formula  system  theory  remark  Ga 1s XPS binding energy shift (initial-state approximation) referenced to the mean of all Ga sites in the defect-free film [eV]  initial-state Ga 1s core-level binding energy shift relative to the same atom in the defect-free structure [eV]
amorphous InGaZnO4 (cooled at 3 K/ps)  Ga atom (neighbours O at 1.92, 1.97, 2.00, 2.02 and 2.06 Å; H at 1.72 Å; nearest metal Ga at 2.96 Å; 1.72 Å from the defect) at interstitial H (charge -1; as H on metal; nearest metals Ga at 1.7 Å, Zn at 1.8 Å, Ga at 2.5 Å, In at 2.9 Å and In at 3.2 Å)  DFT-r2SCAN  not checked against measurements; a learned potential made the glass; usually not the lowest form at this charge; without the cell's charged background, about 0.2 eV higher per unit of positive charge; with the core hole its sign may differ  -0.19  -0.20